1. OH-terminated α-cristobalite SiO<sub>2</sub>(101) with 4.9 single Si-OH groups per nm², band of the antisymmetric C-H stretch of CH3 bonded to C (2 modes per cell) at the reacting site before the step O-Ru(EtCp)* + N2H4 → O-Ru(NHNH2)* + EtCpH (earlier: Ru(EtCp)(dmpd) binds at O-H and loses dmpd as Hdmpd; dmpd = 2,4-dimethylpentadienyl), 1.6 nm² cell: PBEsol (remark: another conformer than in r2SCAN+rVV10) mean length of the stretching bonds 1.103 Å